First-principles data

Crystal & Case & Method & Remark & Result \\
\hline
fully dehydroxylated α-quartz SiO₂(0001) surface terminated by siloxane bridges & reaction H2S → SH* + H* (dissociative adsorption), cell area 1.44 nm² & HSE06-D3(BJ)//r²SCAN+rVV10 with a ωB97M-V cluster correction & r2SCAN+rVV10 missed its lab check on barriers; may be largely strain; the products lie above the transition state; the saddle covers only part of the step; the saddle may be that of another motion & activation energy from the adsorbed state 2.30 eV; relative energy of the TS (separated reactants = 0) 2.10 eV \\
hydroxylated α-Al2O3(0001), with 15.3 bridging OH per nm² & reaction O-H* + O-SiH2(NHtBu)* → (O)2SiH2* + tBuNH2 (later ligand exchange; following O-H* + SiH2(NHtBu)2 → O-SiH2(NHtBu)* + tBuNH2; the grafted Si is bonded to one O of the surface), 1.37 nm² cell & RPBE//r²SCAN+rVV10 & r2SCAN+rVV10 missed its lab check on barriers; a higher saddle may lie on the way & activation energy Ea 1.03 eV \\
β-Si₃N₄(0001) surface with 6.0 NH₂/nm² and 6.0 NH/nm² & reaction N-AlMe(OiPr)* + NH3 → N-Al(NH2)(OiPr)* + CH4 (co-reactant's ligand exchange; following N-H* + AlMe2(OiPr) → N-AlMe(OiPr)* + CH4; the grafted Al is bonded to one N and two NH2 of the surface), 1.50 nm² supercell & HSE06-D3(BJ)//r²SCAN+rVV10 & r2SCAN+rVV10 missed its lab check on barriers; a lower path may exist & activation energy from the adsorbed state 1.15 eV; saddle-point energy relative to the separated reactants 0.77 eV; reverse barrier from an intermediate 1.90 eV; Ea,overall incl. desorption (largest energy increase from any state to a later one) 1.15 eV \\
H-covered Si(001)-2×1 with rebonded SB steps & reaction AsH3(g) + H* → AsH2* + H2(g) (exchange with a surface group; the two bonds swap partners) at a surface Si atom that is rebonded to a step, 4.73 nm² supercell & r²SCAN+rVV10 & not checked against measurements; a lower path may exist & activation energy from the adsorbed state 2.10 eV; saddle-point energy relative to the separated reactants 1.85 eV; reverse activation energy from the adsorbed products 2.28 eV; Ea,overall incl. desorption (largest energy increase from any state to a later one) 2.10 eV \\
fluorinated anatase TiO2(101), with 10.3 F per nm² & ligand transfer F* + TiCl4 → Cl* + TiFCl3, which hands Cl to a top Ti atom (originally bonded to 4 O and 2 F), 1.16 nm² cell & rev-vdW-DF2//r²SCAN+rVV10 & r2SCAN+rVV10 missed its lab check on barriers; a lower path may exist & activation energy from the adsorbed state 0.81 eV; transition-state energy vs. reactants at infinite separation 0.52 eV; reverse activation energy from the adsorbed products 0.81 eV; Ea,overall (largest rise from any state to a later one, incl. desorption) 0.81 eV \\
otherwise clean Si(001)-2×1, with one Ge atom just under the site & reaction SiH2Cl* → SiH2* + Cl* (decomposition of an adsorbed fragment; the group's Cl moves to a surface Si atom that is three or more bonds from its site, and its Si atom bonds to a surface Si atom that is two bonds from its site) at the two atoms of one dimer (Si-SiH2Cl and Si-Cl), 2.36 nm² cell & rev-vdW-DF2//r²SCAN+rVV10 & r2SCAN+rVV10 missed its lab check on barriers; a state with two lone dangling bonds may have a lower, spin-polarized form & activation energy Ea 0.54 eV; reverse reaction barrier 0.96 eV \\
amorphous HfO2 with 6.7 OH per nm² & reaction O-H* + Hf(OtBu)4 → O-Hf(OtBu)3* + tBuOH (Hf(OtBu)4 = tetrakis(tert-butoxo)hafnium) at a full inhibitor layer of acetic acid (bound by AcOH + OH* → C2H3O2* + H2O; 6.7 per nm²), less one molecule per cell,, 1.19 nm² cell & HSE06-D3(BJ)//r²SCAN+rVV10 & not checked against measurements; a higher saddle may lie on the way; a surface atom is drawn up, over an unknown barrier; an unconfirmed saddle; crowded by its periodic images; one patch of a glass that a learned potential made & activation barrier from the adsorbed state 1.43 eV \\
Cl-terminated Ge(001)-(2×1) except at the reaction site & reaction SiH3CH3(g) → SiH2CH3* + H* (dissociative adsorption) at the two atoms of one dimer (bare Ge and bare Ge), 2.56 nm² supercell & HSE06-D3(BJ)//r²SCAN+rVV10 with a ωB97M-V cluster correction & r2SCAN+rVV10 missed its lab check on barriers & activation energy from the adsorbed state 0.97 eV; saddle-point energy relative to the separated reactants -0.03 eV; reverse reaction barrier 1.85 eV \\